The (11-20) surface of PbS [P63/mmc] (8.1 Å film) was studied in revTPSS (remark: doubtful: it includes the strain energy of another functional's geometry), where its surface energy σ equals 0.32 J m⁻².